KSrRhH6 (space group F-43m, no. 216), Ir_Rh center, 1 in 8; GGA-PBEsol; substitution energy -0.5 eV
Mg2CdZnS4 (space group I-42m, no. 121), Bi_Cd center, 1 in 4; r²SCAN; substitution energy 3.1 eV
rock-salt ScS, Nb_Sc center, 1 in 16; HSE06 (remark: doubtful: it includes the strain energy of another functional's geometry); substitution energy 2.7 eV
SrY2Al9 (space group R-3m, no. 166), Ba_Sr center, 1 in 4; GGA-PBEsol; substitution energy 0.0 eV
Zr2TiVN4 (space group R3m, no. 160), Ni_V center, 1 in 4; LDA (remark: doubtful: it includes the strain energy of another functional's geometry); substitution energy 3.1 eV
CaLaPd5P2 (space group P4/mmm), Hf substituting for Ca, 1 in 4; HSE06 (remark: doubtful); substitution energy -0.3 eV
Mn3Si4 (space group I4/mmm, no. 139), Zn_Si center (next to 8 Mn and 6 Si), 1 in 20; PET-OMat-S (machine-learned potential); substitution energy 1.1 eV
Sr2InNbO6 (space group P2_1/c, no. 14), Zr_Nb center, 1 in 4; r²SCAN+D3(BJ)-ATM (remark: doubtful: it includes the strain energy of another functional's geometry); substitution energy 1.1 eV
PdIn (space group C2/m, no. 12), Hg_In center (next to 5 In and 6 Pd), 1 in 15; PET-MAD-S 1.6 (machine-learned potential); substitution energy 0.8 eV
4H-SnS2 (space group P6_3mc, no. 186), Cr_Sn center, 1 in 8; r²SCAN+rVV10; substitution energy -0.1 eV
Mg2TeCl2 (space group R-3m, no. 166), Bi_Te center, 1 in 7; SCAN+rVV10 (remark: doubtful: it includes the strain energy of another functional's geometry); substitution energy 2.3 eV
BaNb4O6 (space group P4/mmm), Ag substituting for Nb (5-fold site), 1 in 16; GGA-PBEsol; substitution energy 4.1 eV
SrAuF4 (space group I4/mcm), Cl substituting for F, 1 in 16; GGA-PBEsol; substitution energy 1.8 eV
alpha-quartz GeO2, Pd_Ge center, 1 in 9; GGA-PBEsol; substitution energy 6.9 eV
TaCr2 (space group Fd-3m, no. 227), Cd_Cr center, 1 in 16; MACE-MPA-0 (machine-learned potential); substitution energy 2.4 eV
Fe5Ni4 (space group I4/mmm), Mn substituting for Fe (next to 4 Fe and 8 Ni), 1 in 15; PET-OMat-S (machine-learned potential); substitution energy 0.2 eV